[DFT (r2SCAN)] MgCo2O4 (space group Fd-3m), neutral Co vacancy, 28-atom cell, from the pure elements (remark: doubtful): formation energy = 4.76 eV
[DFT-PBE] PdRuSi4 (space group R-3m, #166), neutral H at an interstitial site (H_i), 24-atom supercell, referenced to the pure elements: formation energy = 0.25 eV
[DFT-PBEsol] Ga2PAs (space group P3m1, #156), neutral As interstitial (As_i), 36-atom supercell, referenced to the pure elements: formation energy = 3.05 eV
[DFT (LDA)] In2ScY3N6 (space group Pmmm, #47), neutral N interstitial (N_i), 24-atom supercell, referenced to the pure elements (remark: doubtful: it includes the strain energy of another functional's geometry): formation energy = 0.37 eV